According to DFT-r2SCAN, Mg8Ir2Au [C2/m] has a unscreened plasma energy of free electrons of 4.62 eV, a least unscreened plasma energy over polarisations of 4.17 eV, a lowest plasmon of 13.21 eV, a plasmonic quality −ε1/ε2 at 633 nm of 0.38, a sunlight absorbed by an opaque piece of 34 % and a daylight through a 10 nm film of 26 %.
According to DFT-r2SCAN, PaC2 [I4/mmm, no. 139] has a unscreened plasma energy of free electrons of 5.59 eV, a least unscreened plasma energy over polarisations of 4.73 eV, a lowest plasmon of 19.38 eV, a sunlight absorbed by an opaque piece of 45 %, a daylight through a 10 nm film of 43 % and a width of hyperbolic range of 0.00 eV.
At the DFT-r2SCAN level, Sc5Au2Sb [I4/mcm, no. 140] shows a unscreened plasma energy of free electrons of 1.96 eV, a least unscreened plasma energy over polarisations of 1.65 eV, a lowest plasmon of 13.77 eV, a plasmonic quality −ε1/ε2 at 633 nm of 0.10, a sunlight absorbed by an opaque piece of 47 % and a daylight through a 10 nm film of 37 %.
According to DFT-r2SCAN, W10GeSi5 [I422] has a unscreened plasma energy of free electrons of 3.45 eV, a least unscreened plasma energy over polarisations of 3.35 eV, a lowest plasmon of 23.05 eV, a plasmonic quality −ε1/ε2 at 633 nm of 0.01, a sunlight absorbed by an opaque piece of 39 % and a daylight through a 10 nm film of 21 %.
According to DFT-r2SCAN, Co5AuS8 [F-43m, no. 216] has a unscreened plasma energy of free electrons of 1.79 eV, a lowest plasmon of 22.74 eV, a sunlight absorbed by an opaque piece of 57 %, a daylight through a 10 nm film of 30 % and a mean interband ε2 from 800 to 2500 nm of 17.
According to DFT-r2SCAN, Sr2IrPt3Si4 [P-4m2, no. 115] has a unscreened plasma energy of free electrons of 4.17 eV, a least unscreened plasma energy over polarisations of 1.51 eV, a lowest plasmon of 16.81 eV, a plasmonic quality −ε1/ε2 at 633 nm of 0.37, a sunlight absorbed by an opaque piece of 40 % and a daylight through a 10 nm film of 34 %.
At the DFT-r2SCAN level, Li3Ni4Ge4 [I-43m] shows a unscreened plasma energy of free electrons of 3.60 eV, a lowest plasmon of 14.79 eV, a sunlight absorbed by an opaque piece of 45 %, a daylight through a 10 nm film of 23 % and a mean interband ε2 from 800 to 2500 nm of 27.
At the DFT-r2SCAN level, NiAs-type ZrTe shows a unscreened plasma energy of free electrons of 2.79 eV, a least unscreened plasma energy over polarisations of 2.74 eV, a lowest plasmon of 17.87 eV, a sunlight absorbed by an opaque piece of 46 %, a daylight through a 10 nm film of 28 % and a width of hyperbolic range of 0.00 eV.